First-principles data

crystal	symmetry	method	result
NiCaLi2H8	P-3m1	r2SCAN shifted to the HSE06 gap	calculated onset energy in excess of the band gap E_g 2.18 eV; lowest photon energy with direct absorption coefficient α_dir ≥ 10 μm⁻¹ 3.74 eV; direct optical absorption coefficient α at λ = 589 nm 0.00 per μm; ideal solar cell efficiency for a 0.5 μm thick absorber with direct absorption only 0.8 %
Ti3NiC	Cmcm	r²SCAN	bandwidth of hyperbolic dispersion 0.00 eV; mean imaginary dielectric constant ε₂ due to interband transitions at wavelengths of 800 to 2500 nm 43